First-principles data

Hole transport in AgZnAsS3 (No. 9) was studied in HSE06 with spin–orbit coupling, where its Seebeck coefficient at 300 K and a carrier concentration of 1e+18 cm⁻³ equals 600 uV/K, its Seebeck coefficient at 300 K and a carrier concentration of 1e+19 cm⁻³ equals 402 uV/K, its Seebeck coefficient at 300 K and a carrier concentration of 1e+20 cm⁻³ equals 212 uV/K and its Seebeck coefficient at 300 K and a carrier concentration of 1e+21 cm⁻³ equals 72 uV/K. Mg2Co3O8 (P63mc) (at 300 K) was studied in r²SCAN+U, where its median group velocity of heat-carrying phonons along the direction of lowest thermal conductivity equals 2.7 km s⁻¹ and its median phonon scattering time for heat-carrying modes in the direction of poorest heat conduction equals 21 ps. Sr2Te3O8 (No. 15) was studied in DFT-r2SCAN, where its static dielectric constant κ equals 7.9. titanium triselenide (No. 11) (at 600 K) was studied in r²SCAN+rVV10, where its median free path of the heat carriers equals 8.3 nm, its median vg (heat carriers) equals 2.2 km s⁻¹ and its median heat-carrier lifetime equals 3.5 ps.